Within ωB97X-D3(BJ), gaseous Mg(OH)(hfac)⁻ (doublet, anion of: (hexafluoroacetylacetonato)(hydroxo)magnesium) is found to have a shortest Mg-O distance (center to ligand) of 1.843 Å, a longest Mg-O distance (center to ligand) of 1.912 Å, a smallest O-Mg-O angle of 100 degrees and a largest O-Mg-O angle of 131 degrees.

magnesium aluminate in #227 (spinel structure, in tension along [110], other stresses relaxed) was studied in r²SCAN (remark: past the first instability in r2SCAN), where its shortest Mg-O distance (among the unstrained crystal's neighbours, at the highest stress) equals 1.94 Å, its longest Mg-O distance (among the unstrained crystal's neighbours, at the highest stress) equals 2.45 Å, its shortest Al-O distance (among the unstrained crystal's neighbours, at the highest stress) equals 1.75 Å and its longest Al-O distance (among the unstrained crystal's neighbours, at the highest stress) equals 2.27 Å.